First-principles data

HSE06 on r2SCAN geometries predicts that an O atom (bonded to 2 In and 2 Ga; 2.46 Å from the defect) at an O vacancy holding two H (charge 0; as two H on metals; the missing O was bonded to 2 In and 1 Ga; nearest metals Ga at 1.8 Å, In at 2.3 Å, Zn at 2.8 Å, In at 2.9 Å and Zn at 3.5 Å) in amorphous InGaZnO4 (cooled at 270 K/ps) (remark: such values missed their lab check; a learned potential made the glass; includes a lasting rearrangement of the glass) has a ¹⁷O QCC (C_Q) of 3.97 MHz.